DFT results

- amorphous SiO2 with 4.1 OH per 100 Å² of surface, bis(2,4-dimethylpentadienyl)ruthenium adsorbed on a full inhibitor layer of (dimethylamino)trimethylsilane (bound by SiMe3(NMe2) + H* → SiC3H9* + C2H7N; 2.8 per nm²), 1.45 nm² supercell: transition-state theory on ωB97M-V//r²SCAN+rVV10 (remark: not checked against measurements; one patch of a glass that a learned potential made; the slab has a lower form; with estimated vibrations) log10[k_des,mol (s⁻¹)] at 150 °C 11.8